Computed values

Formula & System & Theory & Remark & Result \\
\hline
Si–Si bond oxidation by H$_{2}$O$_{2}$ in the presence of HCl in water (Si(SiH$_{3}$)(OH)$_{2}$-SiH$_{3}$ cluster model of Si) & stepwise oxidation mechanism, with 3 additional explicit waters, etchant as a preformed complex at 1 M & PBE0-D3(BJ)/SMD//B3LYP-D4 & this method missed its lab check; the change with temperature is unreliable & log10 of the Eyring rate per bond in s⁻¹ (80 °C, 1 mol/L of preassociated etchant) 0.5 \\
surface reaction SiH$_{4}$_ads → SiH$_{3}$_ads + H_ads on Mo(110) with 10.7 × 10¹⁴ cm⁻² of preadsorbed F & A = 1.12 nm² & harmonic transition-state theory on r2SCAN+rVV10//rev-vdW-DF2 & the same calculation in rev-vdW-DF2 missed its lab check on clean surfaces' barriers; the layer rearranges into a higher form than its reference, and a lower one may exist; an adsorbed state may be short-lived; the layer has a lower arrangement that the search missed & log10 of the backward rate constant in s⁻¹ (300 °C, per site at unit coverages) 4.4 \\
the reaction Ru(tmm)(CO)3(g) + SiH3N(CH3)2(g) → RuSi(s) + CH3NCH2(g) + 4/3 CH3CCH(g) + 3 CO(g) + 7/3 H2(g) & tmm: trimethylenemethane & ωB97M-V with measured sublimation enthalpies and rev-vdW-DF2's formation energy of the solid & this method missed its lab check & reaction enthalpy at 298 K 2.78 eV \\
NH$_{2}$/NH-terminated amorphous Si$_{3}$N$_{4}$ (4.3 NH$_{2}$/nm², 4.3 NH/nm²) & (cyclopentadienyl)tris(dimethylamido)hafnium adsorbed on a full inhibitor layer of CF3COOH (bound by CF3COOH + NH2* → C2O2F3* + NH3; 3.4 per nm²), less one molecule per cell,, supercell area of 1.16 nm² & rev-vdW-DF2//r2SCAN+rVV10 & not checked against measurements; one patch of a glass that a learned potential made; the slab has a lower form & molecular adsorption energy (negative if bound) -0.89 eV \\